DFT results

At the r2SCAN level, ordered Sb-for-Ru substitution (1 per 16 Ru sites) in ruthenium (P63/mmc, #194) (cell formula Ru15Sb, SG P-6m2, charge 0, tensile axis [0001], other σ_ij = 0) (remark: run without spin, though a magnetic state lies lower at the highest stress) shows a strain energy (at 1% tensile strain) of 2.0 meV/atom, a strain energy (at 2.5% tensile strain) of 12.5 meV/atom, a strain energy (at 5% tensile strain) of 47.5 meV/atom, a strain energy (at 7.5% tensile strain) of 100.1 meV/atom, a strain energy (at 8.8% tensile strain) of 131.4 meV/atom and a strain energy (at 10% tensile strain) of 165.1 meV/atom.
According to r2SCAN on HSE06 geometries, Ga on Si's site next to Si on C's site in 4H-SiC (P63mc) (4H polytype, charge 0, spin 1/2, on the hexagonal site of Si and the quasi-cubic site of C, about Cs symmetry, nucleus: C with 4 Si at 1.86 to 1.89 Å, 6.19 Å from the atom with the most spin, mean of 2 alike) has a net spin on the atom (in its Voronoi cell) of 0.030 electrons.
At the r2SCAN+rVV10 level, the etch step *RhF3 + *F → RhF4(g) (the Rh is an adatom, and takes F from the terrace) on Rh(111) with a terrace F coverage of 1.0 nm⁻² (lateral cell area of 0.99 nm²) (remark: not checked against measurements; a higher saddle may lie on the way; r2SCAN+rVV10's magnetism here may be an artefact) shows a reverse barrier (from the adsorbed products) of 0.60 eV.
At the r2SCAN level, h-BN-like ZnO with 12.5% Sc and 6.25% compensating vacancies on the cation sublattice, constrained to be planar (unstressed, disorder represented by a single Zn39Sc6O48 quasirandom cell) shows a lattice constant a of 3.434 Å and a lattice constant c of 4.509 Å.
At the r2SCAN ΔSCF on r2SCAN+rVV10 geometries level, an N atom (in a molecule with no bond to the surface; bonded to 2 C and Si; accepting an H bond from O) of intact adsorbed trimethyl(pyrrolidino)silane on hydroxylated (0001) surface of α-Al2O3 with a bridging OH density of 15.3 nm⁻² (adsorbed at a surface density of 0.73 × 10¹⁴ per cm²) (remark: its lab check passed, but had no case like this) shows a core-level N 1s binding energy (from the vacuum level of the adsorbate-free surface, calibrated to one measured line) of 402.78 eV.
At the r2SCAN level, ZnCu (Pm-3m, #221) (under uniaxial tension along [100], all other stress components relaxed) (remark: so low a stress is rough, and there may be a later peak) shows a true tensile stress (at 1% tensile strain) of 0.23 GPa, a true tensile stress (at 2.5% tensile strain) of 0.64 GPa, a true tensile stress (at 3.1% tensile strain) of 0.76 GPa, a true tensile stress (at 3.8% tensile strain) of 0.86 GPa, a true tensile stress (at 4.4% tensile strain) of 0.85 GPa and a true tensile stress (at 5% tensile strain) of 0.77 GPa.
According to r2SCAN, a Zn atom (bonded to 4 O; 3.82 Å from the defect) at an O vacancy (charge +2; the missing O was bonded to 2 In and 1 Zn; nearest metals In at 2.1 Å, Zn at 2.2 Å, In at 2.3 Å, Zn at 2.6 Å and Zn at 3.2 Å) in amorphous In-Zn oxide (In:Zn = 1:2) (remark: not checked against measurements; a learned potential made the glass; without the cell's charged background, about 0.2 eV higher per unit of positive charge; with the core hole its sign may differ) has an initial-state Zn 1s binding-energy shift (relative to its element's mean in the defect-free film) of 0.12 eV and an initial-state Zn 1s binding-energy shift (relative to the same atom without the defect) of 0.08 eV.
According to ωB97X-D3(BJ), the metathesis reaction NiCl2 + GeH4 → NiHCl + GeH3Cl in the gas phase has a Ni-H distance (new bond in the first product) of 1.52 Å, a Ni-H Mayer bond order (new bond in the first product) of 0.96, a Hirshfeld charge on the Ni in the first product of 0.42 e, a Ge-Cl distance (new bond in the second product) of 2.15 Å, a Ge-Cl Mayer bond order (new bond in the second product) of 1.01 and a Hirshfeld charge on the Ge in the second product of 0.33 e.
At the r2SCAN level, an O atom (bonded to 3 In and 1 Ga; 3.63 Å from the defect) at interstitial H (charge -1; as H on metal; nearest metals Zn at 1.6 Å, Ga at 1.7 Å, Zn at 3.0 Å, Ga at 3.2 Å and In at 3.3 Å) in amorphous InGaZnO4 generated with a cooling rate of 3 K/ps (remark: not checked against measurements; a learned potential made the glass; usually not the lowest form at this charge; without the cell's charged background, about 0.2 eV higher per unit of positive charge; with the core hole its sign may differ) shows an initial-state O 1s binding-energy shift (relative to its element's mean in the defect-free film) of 0.33 eV and an initial-state O 1s binding-energy shift (relative to the same atom without the defect) of -0.15 eV.
At the PBE0-D3(BJ) on r2SCAN+rVV10 geometries level, the reaction Hf-O + H2 → Hf-H + H-O of one molecule with one Hf-O bond in glassy HfAl2O5 (reacting bond 2.07 Å, picked for a low product, attacked Hf CN(O) = 7, leaving O CN = 2 Al + 1 Hf, angles to the bond 103°/104°) (remark: barely checked against measurements; a learned potential made the glass; probably about 0.2 eV too low, to judge by coupled cluster on molecules; the search is unsure in glasses with a metal; the attacked bond doesn't fully break; a higher saddle may lie on the way) shows a transition-state energy (relative to the free gas and the empty glass) of 1.44 eV and an activation barrier (from the molecule's lowest state beside the bond) of 1.01 eV.
At the r2SCAN+rVV10 on rescaled rev-vdW-DF2 geometries level, C54-TiSi2(131), Si/Ti termination, with H in a subsurface interstitial site (axes a < b < c, the most weakly bound atom of an adsorbed layer of 9.5 H atoms/nm² (7 per cell), with the others left on the surface, most stable site 2.15 to 4.3 Å deep) (remark: the same calculation in rev-vdW-DF2 missed its lab check on pure metals) shows an energy relative to H on the surface of 0.76 eV.
According to PBEsol + Landauer transport, H at the Σ19 (331)[1-10] symmetric tilt grain boundary in fcc Cu (interstitial, 3.59 solute atoms per nm²) (remark: the same calculation in r2SCAN missed its lab check on pure metals' clean boundaries; may not be converged) has a specific resistance added to the clean boundary's of 0.075 fΩ m², a specific resistance of 0.327 fΩ m², a mean electron reflection probability of 27.5 % and a Landauer conductance per area of 0.8402 ×10¹⁵ S/m².
At the HSE06 level, potassium incorporated on the niobium sublattice in B-niobium pentoxide (C2/c, #15) (remark: the host's gap is unsure) shows a transition level above valence band (-1/-2) of 1.94 eV, a transition level below conduction band (-1/-2) of 2.14 eV, a transition level above valence band (-2/-4) of 2.16 eV and a transition level below conduction band (-2/-4) of 1.92 eV.
At the RPBE level, Pt_3 on θ-TaN(0001) terminated by 1 ML NH at the next N sites (non-reacted adsorption configuration) (remark: the same calculation in r2SCAN+rVV10 missed its lab check; another search's cluster is lower in this method; rests on an intact structure that is metastable against reacting with the surface; an idealized termination) shows an energy of the heaped or upright form less the flat-lying form of -0.85 eV.
According to ωB97M-V/C-PCM//B3LYP-D4, Si–O bond scission in Si(CH3)(OH)2-OSiH3, a molecular model of low-k organosilicate glass, via acidic hydrolysis with H3O⁺ in water (associative attack at 1 molar etchant, with 4 more water molecules included explicitly) (remark: this method missed its lab check; probably too high, as the hydronium must stay beside the bond) has a Gibbs energy of the reactant complex relative to the separated reactants (25 °C) of 22.6 kJ/mol, a Gibbs energy of the intermediate relative to the separated reactants (adduct, 25 °C) of 78.9 kJ/mol, a Gibbs energy of the second transition state relative to the separated reactants (Si-O breaks and H transfer, 25 °C) of 83.1 kJ/mol and a Gibbs energy of the product complex relative to the separated reactants (25 °C) of 46.7 kJ/mol.
According to PBEsol, substitutional Mg on the Al site at the Σ3 (111)[1-10] symmetric tilt grain boundary of CsCl-type NiAl (solute concentration at the boundary of 1 atom/0.57 nm²) (remark: not checked against measurements) has a segregation energy from a substitutional site in bulk NiAl (negative if bound) (most stable site) of -0.31 eV.